Simulation summary

compound; symmetry; case; functional; remark; E_rel (reference: C2/m ordering, 67% unlike pairs) [meV/atom]
monoclinic HfZn3AlGa2; C2/m, No. 12; C2/m ordering, 33% unlike pairs; HSE06; doubtful: it includes the strain energy of another functional's geometry; 2.628